Relaxed structures from a DFT study of interstitial F at the Si core of the basal 90° Shockley partial in SiC (P63mc)

They can include metastable forms and reference structures, such as a clean host or a free molecule. Learned potentials proposed many of the starting structures, and made any amorphous part.

The defect in the dipole's cell (C448FSi448, charge +1), relaxed in r2SCAN:
897
Lattice="19.5527 -20.1928 -1.5565 17.7566 20.1928 1.5522 0 0 12.3107" pbc="T T T"
C 8.886 -5.509 -0.067
Si 30.378 -2.122 -0.052
C 17.598 -17.963 -0.037
Si 19.39 -17.34 -0.026
C 19.465 -15.448 -0.024
Si 15.95 -14.791 -0.027
Si 21.254 -14.824 -0.02
C 15.973 -12.904 -0.022
C 21.287 -12.922 -0.018
Si 14.209 -12.273 -0.024
Si 19.516 -12.288 -0.019
Si 24.856 -12.311 -0.022
C 14.203 -10.402 -0.021
C 19.519 -10.398 -0.015
C 24.864 -10.4 -0.014
Si 12.427 -9.79 -0.023
Si 17.741 -9.766 -0.016
Si 23.081 -9.76 -0.012
Si 28.431 -9.76 -0.016
C 12.407 -7.918 -0.024
C 17.713 -7.875 -0.011
C 23.068 -7.849 -0.005
C 28.438 -7.829 -0.008
Si 8.88 -7.357 -0.04
Si 14.165 -7.283 -0.016
Si 19.48 -7.245 -0.006
Si 24.849 -7.206 -0.001
Si 30.229 -7.199 -0.022
C 14.123 -5.407 -0.009
C 19.422 -5.355 0.002
C 24.815 -5.293 0.013
C 30.253 -5.279 -0.031
Si 10.64 -4.889 -0.022
Si 5.408 -4.817 -0.027
Si 15.865 -4.749 -0.002
Si 21.183 -4.714 0.008
Si 32.079 -4.688 -0.024
Si 26.602 -4.628 0.04
C 10.65 -3.058 -0.01
C 5.492 -2.931 -0.025
C 15.766 -2.858 0.009
C 21.06 -2.818 0.022
C 32.165 -2.781 -0.039
Si 13.982 -2.254 0.007
Si 3.794 -2.241 0.001
Si 19.244 -2.201 0.017
C 13.781 -0.366 0.033
C 19.034 -0.315 0.028
C 24.16 -0.277 0.045
Si 17.226 0.31 0.028
Si 22.432 0.345 0.028
C 26.535 -2.69 0.11
Si 24.602 -2.13 0.053
C 4.064 -0.349 0.059
Si 5.94 0.241 0.115
Si 11.989 0.229 0.072
Si 27.115 0.534 0.37
Si 9.406 0.204 1.199
C 8.071 -3.032 1.359
C 8.97 2.096 1.41
C 20.25 -17.98 1.515
C 22.13 -15.466 1.519
C 16.819 -15.429 1.509
Si 23.929 -14.851 1.515
Si 18.597 -14.805 1.514
C 13.329 -12.879 1.515
C 18.628 -12.911 1.518
C 23.957 -12.94 1.518
Si 16.862 -12.278 1.516
Si 22.182 -12.297 1.521
C 11.548 -10.41 1.516
C 16.859 -10.397 1.52
C 22.189 -10.397 1.526
C 27.539 -10.407 1.522
Si 9.77 -9.81 1.517
Si 15.083 -9.774 1.519
Si 20.406 -9.764 1.525
Si 25.759 -9.757 1.525
C 9.761 -7.947 1.506
C 15.057 -7.893 1.521
C 20.384 -7.865 1.531
C 25.758 -7.834 1.534
Si 11.525 -7.326 1.521
Si 16.817 -7.257 1.528
Si 22.159 -7.231 1.535
Si 27.544 -7.19 1.536
C 6.255 -5.462 1.51
C 11.504 -5.466 1.526
C 16.762 -5.373 1.536
C 22.105 -5.336 1.544
C 27.55 -5.266 1.549
Si 8.027 -4.881 1.453
Si 13.235 -4.788 1.529
Si 18.513 -4.729 1.541
Si 29.38 -4.654 1.526
C 2.891 -2.875 1.531
C 13.162 -2.897 1.544
C 29.455 -2.753 1.516
Si 6.374 -2.361 1.52
Si 11.392 -2.311 1.526
Si 33.127 -2.176 1.507
C 1.357 -0.319 1.529
C 33.401 -0.283 1.474
Si 35.197 0.338 1.502
Si 29.948 0.401 1.479
Si 25.058 0.527 1.461
C 3.365 2.193 1.539
C 30.099 2.288 1.526
Si 5.192 2.796 1.536
Si 10.754 2.759 1.515
Si 31.876 2.901 1.518
C 5.256 4.697 1.529
C 10.69 4.663 1.53
C 16.068 4.713 1.548
C 31.93 4.781 1.523
Si 7.062 5.309 1.505
Si 12.47 5.319 1.54
Si 17.838 5.354 1.549
Si 28.429 5.455 1.528
C 7.08 7.231 1.524
C 12.444 7.231 1.54
C 17.798 7.249 1.545
C 23.119 7.274 1.546
C 28.428 7.317 1.527
Si 10.656 7.859 1.536
Si 16.012 7.871 1.543
Si 21.341 7.882 1.545
Si 26.651 7.911 1.539
C 10.658 9.78 1.538
C 16.005 9.767 1.541
C 21.328 9.759 1.54
C 26.643 9.77 1.531
Si 14.227 10.407 1.539
Si 19.557 10.393 1.541
Si 24.865 10.376 1.536
C 24.863 12.243 1.53
C 14.246 12.317 1.538
C 19.57 12.283 1.539
Si 16.038 12.931 1.538
Si 21.346 12.894 1.537
C 16.092 14.827 1.536
C 21.389 14.776 1.536
Si 17.892 15.448 1.539
C 18.005 17.346 1.54
Si 16.259 17.995 1.532
Si 23.876 -4.685 1.553
C 18.397 -2.836 1.553
C 23.755 -2.791 1.574
Si 16.597 -2.218 1.553
Si 21.915 -2.182 1.564
Si 27.655 -2.097 1.601
C 11.153 -0.421 1.592
C 16.383 -0.331 1.574
C 21.668 -0.299 1.586
Si 3.164 0.301 1.553
Si 14.563 0.285 1.591
Si 19.874 0.325 1.573
C 14.38 2.179 1.555
C 19.72 2.217 1.56
C 24.91 2.382 1.568
Si 16.151 2.822 1.555
Si 21.463 2.861 1.562
Si 26.663 2.985 1.596
C 21.396 4.743 1.555
C 26.669 4.838 1.563
Si 23.146 5.397 1.558
C 28.174 -0.241 1.685
C 6.75 -0.526 1.751
C 8.279 -0.53 2.467
Si 8.807 -2.36 2.902
C 17.601 -17.96 3.039
Si 15.967 -14.772 3.049
Si 8.879 -7.344 3.041
C 8.875 -5.484 3.016
Si 10.614 -4.833 3.047
Si 30.417 -2.106 3.047
C 36.035 -0.303 3.045
C 30.851 -0.243 2.954
Si 32.599 0.367 3.015
C 32.732 2.26 3.045
Si 7.947 2.72 2.967
C 7.959 4.644 3.023
Si 19.39 -17.338 3.05
C 19.465 -15.446 3.053
Si 21.253 -14.822 3.056
C 15.984 -12.891 3.056
C 21.287 -12.921 3.058
Si 14.215 -12.268 3.054
Si 19.516 -12.287 3.058
Si 24.858 -12.313 3.055
C 14.207 -10.4 3.057
C 19.518 -10.397 3.063
C 24.866 -10.401 3.063
Si 12.43 -9.794 3.056
Si 17.74 -9.766 3.061
Si 23.082 -9.76 3.065
Si 28.432 -9.759 3.063
C 12.413 -7.928 3.055
C 17.712 -7.875 3.066
C 23.07 -7.849 3.072
C 28.439 -7.829 3.073
Si 14.167 -7.284 3.06
Si 19.48 -7.245 3.07
Si 24.852 -7.206 3.074
Si 30.23 -7.2 3.073
C 14.125 -5.408 3.064
C 19.422 -5.357 3.078
C 24.823 -5.294 3.081
C 30.257 -5.279 3.079
Si 5.409 -4.823 3.059
Si 15.864 -4.748 3.075
Si 21.183 -4.716 3.084
Si 32.086 -4.692 3.065
Si 26.613 -4.625 3.078
C 5.498 -2.945 3.066
C 10.572 -2.939 3.055
C 15.76 -2.855 3.087
C 21.06 -2.823 3.096
C 32.186 -2.794 3.061
C 26.57 -2.686 3.082
Si 3.789 -2.251 3.071
Si 13.971 -2.248 3.09
Si 19.247 -2.204 3.093
Si 24.674 -2.128 3.073
C 3.98 -0.352 3.097
C 13.692 -0.366 3.146
C 19.04 -0.319 3.104
C 24.436 -0.243 3.073
Si 5.773 0.239 3.137
Si 0.53 0.321 3.073
Si 17.239 0.31 3.104
Si 22.563 0.354 3.094
C 6.076 2.13 3.06
C 11.662 2.121 3.086
C 17.069 2.204 3.093
C 22.362 2.239 3.103
C 27.547 2.368 3.132
Si 2.503 2.83 3.08
Si 13.451 2.784 3.093
Si 18.824 2.841 3.095
Si 24.078 2.922 3.121
Si 34.509 2.876 3.053
Si 29.293 3.007 3.064
C 13.377 4.684 3.082
C 18.742 4.727 3.09
C 24.037 4.791 3.108
C 29.309 4.855 3.06
Si 9.762 5.282 3.063
Si 15.156 5.337 3.086
Si 20.501 5.368 3.092
Si 25.786 5.441 3.099
Si 31.08 5.444 3.062
C 9.761 7.213 3.073
C 15.121 7.241 3.083
C 20.464 7.256 3.085
C 25.772 7.305 3.082
Si 7.98 7.864 3.067
Si 13.333 7.865 3.081
Si 18.683 7.876 3.083
Si 23.994 7.895 3.085
Si 29.313 7.923 3.067
C 13.33 9.773 3.08
C 18.671 9.763 3.08
C 23.982 9.761 3.077
Si 11.552 10.425 3.079
Si 16.897 10.4 3.079
Si 22.21 10.384 3.078
C 16.915 12.299 3.078
C 22.215 12.264 3.075
C 11.564 12.352 3.081
Si 18.698 12.915 3.078
Si 23.988 12.863 3.069
Si 13.364 12.955 3.078
C 18.752 14.806 3.077
C 13.408 14.858 3.075
Si 20.54 15.423 3.077
Si 15.223 15.467 3.076
C 15.334 17.366 3.072
Si 18.917 17.977 3.081
Si 11.816 0.22 3.188
Si 27.917 0.556 3.4
Si 8.342 0.212 4.289
Si 30.041 0.562 4.417
C 8.057 -3.01 4.492
C 33.419 -0.279 4.549
C 8.799 2.082 4.499
C 20.248 -17.977 4.59
C 22.129 -15.464 4.594
C 16.822 -15.425 4.588
Si 18.6 -14.804 4.593
Si 23.928 -14.849 4.591
C 13.331 -12.873 4.592
C 18.63 -12.91 4.597
C 23.957 -12.939 4.593
Si 16.865 -12.274 4.596
Si 22.182 -12.297 4.597
C 11.548 -10.411 4.596
C 16.859 -10.394 4.6
C 22.189 -10.397 4.602
C 27.538 -10.406 4.599
Si 9.771 -9.811 4.592
Si 15.083 -9.772 4.598
Si 20.406 -9.764 4.603
Si 25.758 -9.757 4.603
C 9.762 -7.949 4.579
C 15.056 -7.891 4.601
C 20.384 -7.864 4.608
C 25.755 -7.833 4.612
Si 11.524 -7.324 4.585
Si 16.817 -7.257 4.606
Si 22.16 -7.231 4.611
Si 27.539 -7.182 4.611
C 6.256 -5.467 4.592
C 11.502 -5.46 4.58
C 16.761 -5.374 4.613
C 22.11 -5.335 4.618
C 27.528 -5.25 4.622
Si 8.019 -4.871 4.552
Si 13.241 -4.799 4.604
Si 18.513 -4.731 4.618
Si 23.884 -4.684 4.617
Si 29.332 -4.594 4.603
C 2.896 -2.869 4.612
C 13.176 -2.919 4.617
C 18.397 -2.839 4.628
C 23.784 -2.78 4.615
C 29.335 -2.614 4.588
Si 11.41 -2.365 4.626
Si 6.377 -2.302 4.603
Si 16.599 -2.219 4.626
Si 21.935 -2.187 4.624
Si 33.136 -2.167 4.589
C 1.377 -0.319 4.623
C 16.395 -0.333 4.635
C 21.72 -0.303 4.627
Si 14.588 0.287 4.646
Si 19.898 0.323 4.631
Si 35.203 0.34 4.58
C 3.38 2.187 4.623
C 14.395 2.181 4.627
C 19.727 2.215 4.634
C 24.988 2.273 4.648
C 30.17 2.413 4.585
Si 10.684 2.686 4.598
Si 5.213 2.782 4.62
Si 16.158 2.825 4.629
Si 21.471 2.856 4.639
Si 31.923 2.953 4.586
C 10.657 4.623 4.609
C 5.263 4.687 4.609
C 16.071 4.715 4.624
C 21.399 4.74 4.632
C 26.675 4.83 4.635
C 31.957 4.821 4.597
Si 7.069 5.295 4.584
Si 12.453 5.299 4.617
Si 17.839 5.356 4.626
Si 23.147 5.397 4.638
Si 28.431 5.465 4.605
C 7.083 7.224 4.602
C 12.436 7.221 4.618
C 17.798 7.25 4.622
C 23.118 7.274 4.627
C 28.427 7.325 4.606
Si 10.654 7.859 4.614
Si 16.013 7.872 4.62
Si 21.341 7.882 4.624
Si 26.651 7.914 4.616
C 10.658 9.781 4.618
C 16.005 9.768 4.619
C 21.328 9.759 4.618
C 26.641 9.771 4.61
Si 14.227 10.409 4.618
Si 19.556 10.392 4.618
Si 24.866 10.38 4.613
C 24.864 12.249 4.607
C 14.246 12.318 4.619
C 19.57 12.283 4.616
Si 16.038 12.931 4.617
Si 21.345 12.893 4.615
C 16.093 14.826 4.616
C 21.388 14.774 4.614
Si 17.893 15.448 4.618
C 18.01 17.346 4.62
Si 16.264 17.994 4.613
Si 27.388 -2.079 4.672
C 6.596 -0.405 4.68
Si 3.194 0.296 4.654
Si 25.2 0.385 4.667
Si 26.692 2.971 4.662
C 11.022 -0.535 4.836
C 26.998 -0.229 4.806
C 9.481 -0.556 5.512
Si 8.972 -2.388 5.968
C 30.8 -0.2 5.971
C 17.604 -17.959 6.117
Si 19.393 -17.338 6.129
C 19.468 -15.446 6.132
Si 15.962 -14.776 6.126
Si 21.255 -14.823 6.135
C 15.98 -12.893 6.133
C 21.288 -12.922 6.137
Si 14.212 -12.268 6.133
Si 19.518 -12.287 6.136
Si 24.856 -12.311 6.133
C 14.204 -10.399 6.137
C 19.519 -10.397 6.14
C 24.863 -10.4 6.141
Si 12.427 -9.79 6.135
Si 17.741 -9.765 6.14
Si 23.079 -9.763 6.143
Si 28.431 -9.756 6.14
C 12.407 -7.918 6.132
C 17.713 -7.874 6.144
C 23.064 -7.855 6.15
C 28.435 -7.822 6.149
Si 8.88 -7.357 6.116
Si 14.165 -7.283 6.141
Si 19.481 -7.246 6.148
Si 30.222 -7.182 6.144
C 8.886 -5.508 6.088
C 14.122 -5.407 6.147
C 30.237 -5.242 6.145
Si 10.64 -4.889 6.134
Si 5.409 -4.817 6.128
Si 32.072 -4.673 6.139
C 10.649 -3.058 6.146
C 5.493 -2.93 6.131
C 32.151 -2.769 6.128
Si 30.366 -2.059 6.1
C 36.039 -0.302 6.12
Si 0.523 0.323 6.147
Si 32.587 0.379 6.06
C 11.688 2.122 6.142
C 32.738 2.27 6.118
Si 7.958 2.723 6.087
Si 34.515 2.88 6.13
Si 29.306 3.024 6.126
C 7.963 4.647 6.122
C 29.312 4.867 6.138
Si 9.762 5.286 6.143
Si 31.086 5.452 6.136
Si 7.98 7.865 6.145
Si 29.313 7.923 6.147
Si 23.989 12.861 6.148
Si 24.843 -7.213 6.151
C 19.423 -5.357 6.155
C 24.803 -5.308 6.159
Si 15.865 -4.75 6.153
Si 21.185 -4.716 6.157
Si 26.585 -4.651 6.17
C 15.764 -2.859 6.164
C 21.068 -2.822 6.161
C 26.493 -2.748 6.198
Si 13.981 -2.255 6.162
Si 3.795 -2.241 6.157
Si 19.25 -2.205 6.163
Si 24.621 -2.157 6.175
C 13.779 -0.367 6.188
C 4.063 -0.348 6.216
C 19.045 -0.319 6.167
C 24.334 -0.277 6.18
Si 11.987 0.229 6.227
Si 17.232 0.309 6.175
Si 22.531 0.341 6.174
C 6.106 2.139 6.177
C 17.066 2.202 6.17
C 22.367 2.232 6.176
C 27.564 2.386 6.206
Si 2.501 2.834 6.155
Si 13.463 2.796 6.156
Si 18.823 2.838 6.17
Si 24.099 2.886 6.18
C 13.382 4.691 6.157
C 18.741 4.725 6.166
C 24.044 4.766 6.172
Si 15.159 5.341 6.16
Si 20.5 5.366 6.167
Si 25.788 5.433 6.169
C 9.761 7.215 6.151
C 15.122 7.243 6.159
C 20.463 7.255 6.162
C 25.772 7.299 6.158
Si 13.333 7.865 6.155
Si 18.682 7.875 6.161
Si 23.995 7.895 6.161
C 13.33 9.773 6.156
C 18.671 9.762 6.158
C 23.983 9.761 6.154
Si 11.552 10.425 6.159
Si 16.897 10.399 6.158
Si 22.21 10.384 6.156
C 16.916 12.298 6.156
C 22.215 12.263 6.153
C 11.566 12.351 6.166
Si 18.699 12.915 6.156
Si 13.365 12.957 6.161
C 18.753 14.806 6.156
C 13.41 14.858 6.162
Si 20.541 15.426 6.156
Si 15.224 15.467 6.158
C 15.339 17.365 6.155
Si 18.921 17.978 6.162
Si 5.939 0.241 6.271
Si 27.76 0.542 6.422
Si 9.406 0.204 7.354
Si 29.987 0.541 7.44
C 8.071 -3.032 7.515
Si 8.027 -4.881 7.609
C 33.417 -0.276 7.602
Si 35.206 0.342 7.648
C 8.97 2.096 7.566
C 30.144 2.383 7.65
C 20.247 -17.979 7.673
Si 16.759 -17.31 7.653
C 22.129 -15.466 7.676
C 16.82 -15.425 7.665
Si 23.928 -14.852 7.671
Si 18.599 -14.803 7.67
C 13.325 -12.886 7.67
C 18.629 -12.91 7.674
C 23.957 -12.94 7.673
Si 16.863 -12.276 7.673
Si 22.182 -12.298 7.676
C 11.548 -10.414 7.674
C 16.859 -10.396 7.678
C 22.188 -10.399 7.681
C 27.538 -10.404 7.677
Si 9.77 -9.812 7.673
Si 15.083 -9.775 7.677
Si 20.405 -9.766 7.681
Si 25.757 -9.757 7.681
C 9.761 -7.948 7.662
C 15.057 -7.894 7.678
C 20.381 -7.867 7.687
C 25.752 -7.834 7.69
Si 11.525 -7.327 7.677
Si 16.817 -7.258 7.684
Si 22.154 -7.236 7.69
Si 27.537 -7.184 7.692
C 6.255 -5.462 7.666
C 11.504 -5.467 7.682
C 16.763 -5.373 7.691
C 22.1 -5.342 7.697
C 27.522 -5.256 7.705
Si 13.235 -4.788 7.685
Si 18.515 -4.73 7.695
Si 23.869 -4.697 7.701
Si 29.321 -4.583 7.681
C 2.893 -2.874 7.688
C 13.162 -2.897 7.7
C 18.4 -2.837 7.703
C 23.747 -2.799 7.71
C 29.312 -2.587 7.668
Si 6.374 -2.361 7.676
Si 11.392 -2.311 7.681
Si 16.599 -2.218 7.705
Si 21.913 -2.189 7.706
Si 33.123 -2.165 7.655
C 11.153 -0.421 7.748
C 1.358 -0.318 7.69
C 16.384 -0.332 7.722
C 21.678 -0.305 7.702
Si 3.164 0.301 7.711
Si 14.563 0.285 7.743
Si 19.879 0.322 7.705
Si 25.085 0.375 7.74
C 3.365 2.193 7.695
C 14.38 2.179 7.709
C 19.724 2.215 7.707
C 24.975 2.267 7.728
Si 5.192 2.796 7.692
Si 10.754 2.759 7.67
Si 16.15 2.822 7.707
Si 21.468 2.856 7.708
Si 31.912 2.94 7.656
Si 26.681 2.977 7.724
C 5.256 4.697 7.685
C 10.69 4.663 7.685
C 16.066 4.713 7.701
C 21.398 4.739 7.705
C 26.67 4.828 7.713
C 31.947 4.81 7.673
Si 7.062 5.309 7.66
Si 12.47 5.319 7.696
Si 17.836 5.354 7.703
Si 23.149 5.386 7.706
Si 28.431 5.457 7.685
C 7.08 7.232 7.68
C 12.444 7.232 7.696
C 17.797 7.249 7.7
C 23.121 7.267 7.699
C 28.427 7.317 7.688
Si 10.655 7.859 7.692
Si 16.011 7.872 7.698
Si 21.342 7.879 7.699
Si 26.65 7.91 7.695
C 10.656 9.781 7.696
C 16.005 9.767 7.697
C 21.329 9.757 7.695
C 26.642 9.769 7.687
Si 14.227 10.408 7.697
Si 19.558 10.392 7.696
Si 24.866 10.377 7.691
C 24.864 12.244 7.686
C 14.247 12.317 7.698
C 19.571 12.283 7.694
Si 16.039 12.93 7.696
Si 21.347 12.894 7.692
C 16.094 14.825 7.696
C 21.389 14.776 7.692
Si 17.894 15.447 7.696
C 18.011 17.344 7.698
Si 16.266 17.995 7.69
Si 27.343 -2.094 7.752
C 6.749 -0.526 7.907
C 26.881 -0.23 7.872
C 8.279 -0.53 8.622
C 30.826 -0.189 9.028
Si 8.807 -2.36 9.058
Si 32.611 0.385 9.109
Si 7.947 2.72 9.123
C 17.59 -17.959 9.197
Si 19.385 -17.339 9.207
C 19.463 -15.447 9.21
Si 15.961 -14.778 9.205
Si 21.252 -14.823 9.213
C 15.978 -12.898 9.21
C 21.286 -12.922 9.215
Si 14.209 -12.277 9.211
Si 19.516 -12.288 9.215
Si 24.857 -12.313 9.211
C 14.205 -10.407 9.214
C 19.518 -10.398 9.219
C 24.864 -10.401 9.219
Si 12.43 -9.796 9.212
Si 17.74 -9.767 9.218
Si 23.079 -9.764 9.221
Si 28.43 -9.755 9.218
C 12.414 -7.929 9.21
C 17.712 -7.876 9.223
C 23.062 -7.856 9.228
C 28.434 -7.821 9.229
Si 8.879 -7.345 9.196
Si 14.168 -7.284 9.216
Si 19.479 -7.246 9.227
Si 24.841 -7.215 9.231
Si 30.221 -7.182 9.219
C 8.875 -5.485 9.171
C 14.126 -5.408 9.22
C 19.421 -5.357 9.234
C 24.798 -5.312 9.242
C 30.235 -5.241 9.218
Si 5.409 -4.823 9.214
Si 10.614 -4.833 9.202
Si 15.865 -4.747 9.23
Si 21.183 -4.717 9.239
Si 32.071 -4.677 9.213
C 5.498 -2.945 9.222
C 10.572 -2.939 9.211
C 15.763 -2.854 9.241
C 21.062 -2.822 9.247
C 32.151 -2.774 9.2
Si 3.789 -2.251 9.227
Si 13.973 -2.248 9.244
Si 19.246 -2.202 9.244
Si 30.371 -2.069 9.181
C 19.034 -0.318 9.242
C 36.021 -0.3 9.206
Si 0.524 0.322 9.232
Si 17.236 0.31 9.25
C 6.076 2.13 9.216
C 11.662 2.121 9.242
C 17.066 2.203 9.244
C 32.736 2.274 9.192
Si 2.502 2.831 9.237
Si 13.452 2.784 9.248
Si 18.82 2.84 9.244
Si 29.294 2.974 9.201
C 7.959 4.644 9.178
C 13.377 4.684 9.237
C 18.74 4.727 9.241
C 24.037 4.767 9.248
C 29.301 4.826 9.222
Si 9.762 5.282 9.219
Si 15.156 5.337 9.241
Si 20.499 5.368 9.242
Si 25.782 5.43 9.248
Si 31.076 5.436 9.214
C 9.76 7.213 9.229
C 15.121 7.242 9.238
C 20.463 7.255 9.238
C 25.77 7.296 9.236
Si 7.98 7.865 9.223
Si 13.332 7.866 9.236
Si 18.682 7.875 9.237
Si 23.994 7.893 9.236
Si 29.31 7.918 9.227
C 13.328 9.775 9.236
C 18.671 9.762 9.235
C 23.983 9.759 9.231
Si 11.549 10.43 9.234
Si 16.898 10.399 9.235
Si 22.21 10.383 9.233
C 16.917 12.298 9.234
C 22.216 12.263 9.231
C 11.561 12.361 9.237
Si 18.7 12.915 9.234
Si 23.989 12.863 9.224
Si 13.362 12.961 9.234
C 18.754 14.805 9.234
C 13.404 14.865 9.232
Si 20.54 15.423 9.233
Si 15.221 15.47 9.232
C 15.33 17.369 9.227
Si 18.918 17.978 9.237
Si 26.578 -4.655 9.253
C 26.466 -2.752 9.282
Si 24.59 -2.158 9.259
C 3.98 -0.352 9.254
C 13.694 -0.366 9.3
C 24.255 -0.279 9.26
Si 5.773 0.239 9.294
Si 11.817 0.22 9.343
Si 22.473 0.342 9.251
C 22.348 2.234 9.251
C 27.529 2.362 9.288
Si 24.078 2.89 9.259
Si 27.306 0.57 9.45
F 28.786 0.061 10.113
Si 8.342 0.212 10.444
C 8.057 -3.011 10.648
Si 30.308 0.56 10.622
C 20.244 -17.978 10.745
C 22.128 -15.465 10.75
C 16.814 -15.431 10.744
Si 18.596 -14.807 10.749
Si 23.927 -14.85 10.746
C 13.323 -12.894 10.749
C 23.957 -12.939 10.749
C 11.548 -10.415 10.749
Si 9.771 -9.813 10.747
C 9.762 -7.951 10.734
Si 11.524 -7.324 10.74
C 6.256 -5.468 10.747
C 11.502 -5.461 10.735
Si 8.019 -4.872 10.707
C 29.31 -2.609 10.745
Si 33.118 -2.169 10.733
C 33.357 -0.269 10.706
Si 35.177 0.344 10.737
C 8.8 2.082 10.654
C 30.15 2.357 10.741
Si 31.923 2.949 10.741
Si 7.069 5.295 10.74
C 18.626 -12.913 10.753
Si 16.86 -12.28 10.752
Si 22.181 -12.298 10.754
C 16.858 -10.399 10.756
C 22.188 -10.398 10.76
C 27.538 -10.406 10.754
Si 15.083 -9.775 10.753
Si 20.406 -9.765 10.759
Si 25.758 -9.757 10.759
C 15.056 -7.892 10.756
C 20.382 -7.866 10.765
C 25.753 -7.833 10.768
Si 16.817 -7.257 10.761
Si 22.156 -7.233 10.768
Si 27.537 -7.182 10.773
C 16.762 -5.373 10.768
C 22.103 -5.337 10.778
C 27.521 -5.248 10.789
Si 13.242 -4.799 10.759
Si 18.514 -4.729 10.774
Si 23.874 -4.69 10.787
Si 29.322 -4.59 10.759
C 2.894 -2.869 10.767
C 13.177 -2.919 10.771
C 18.399 -2.835 10.784
C 23.755 -2.791 10.808
Si 11.411 -2.365 10.781
Si 6.378 -2.302 10.758
Si 16.601 -2.217 10.782
Si 21.907 -2.182 10.794
Si 27.303 -2.081 10.835
C 6.597 -0.405 10.836
C 1.372 -0.319 10.779
C 16.398 -0.331 10.79
C 21.638 -0.302 10.786
Si 3.192 0.296 10.81
Si 14.589 0.287 10.801
Si 19.856 0.323 10.786
Si 24.959 0.365 10.845
C 3.379 2.187 10.779
C 14.396 2.181 10.782
C 19.711 2.216 10.785
C 24.938 2.269 10.81
Si 10.685 2.686 10.753
Si 5.212 2.781 10.776
Si 16.158 2.825 10.783
Si 21.454 2.86 10.787
Si 26.653 2.969 10.837
C 10.657 4.623 10.765
C 5.263 4.687 10.765
C 16.071 4.715 10.779
C 21.392 4.743 10.782
C 26.661 4.82 10.793
C 31.944 4.807 10.753
Si 12.453 5.299 10.773
Si 17.839 5.355 10.78
Si 23.141 5.399 10.779
Si 28.426 5.438 10.769
C 7.083 7.224 10.757
C 12.436 7.221 10.773
C 17.799 7.25 10.777
C 23.117 7.274 10.774
C 28.426 7.304 10.765
Si 10.653 7.86 10.768
Si 16.013 7.872 10.776
Si 21.34 7.882 10.776
Si 26.65 7.906 10.772
C 10.655 9.781 10.771
C 16.005 9.768 10.773
C 21.327 9.759 10.773
C 26.642 9.765 10.764
Si 14.228 10.41 10.772
Si 19.556 10.392 10.774
Si 24.867 10.377 10.768
C 24.865 12.247 10.762
C 14.247 12.319 10.771
C 19.57 12.282 10.772
Si 16.039 12.932 10.772
Si 21.346 12.893 10.77
C 16.093 14.828 10.77
C 21.388 14.774 10.77
Si 17.893 15.45 10.772
C 18.007 17.349 10.775
Si 16.26 17.996 10.766
C 11.023 -0.535 10.992
C 26.702 -0.242 10.98
C 9.482 -0.556 11.666
Si 8.972 -2.388 12.123
C 30.711 -0.224 12.209
Si 7.958 2.723 12.242
C 36.02 -0.302 12.274
Si 0.514 0.323 12.301
Si 32.569 0.376 12.268
C 6.107 2.139 12.332
C 11.689 2.122 12.297
C 17.063 2.203 12.328
C 22.332 2.24 12.328
C 32.718 2.262 12.282
Si 2.498 2.833 12.31
Si 13.464 2.796 12.312
Si 18.819 2.839 12.328
Si 24.05 2.93 12.332
Si 29.267 2.933 12.313
Si 34.506 2.875 12.292
C 7.963 4.646 12.278
C 13.382 4.691 12.313
C 18.741 4.726 12.322
C 24.026 4.794 12.319
C 29.297 4.803 12.3
Si 9.762 5.286 12.298
Si 15.16 5.34 12.316
Si 20.5 5.368 12.323
Si 25.78 5.436 12.33
Si 31.067 5.424 12.298
C 9.761 7.215 12.306
C 15.123 7.243 12.314
C 20.464 7.256 12.317
C 25.77 7.3 12.314
Si 7.98 7.865 12.3
Si 13.333 7.865 12.31
Si 18.682 7.875 12.316
Si 23.992 7.893 12.314
Si 29.311 7.917 12.301
C 13.33 9.773 12.31
C 18.671 9.762 12.313
C 23.982 9.76 12.308
Si 11.551 10.425 12.308
Si 16.897 10.399 12.312
Si 22.21 10.383 12.311
C 16.916 12.299 12.311
C 22.216 12.263 12.308
C 11.565 12.351 12.307
Si 18.699 12.916 12.311
Si 23.989 12.86 12.303
Si 13.364 12.957 12.309
C 18.753 14.807 12.31
C 13.407 14.86 12.305
Si 20.54 15.426 12.311
Si 15.22 15.47 12.307
C 15.327 17.372 12.302
Si 18.919 17.978 12.317
C 27.512 2.339 12.367
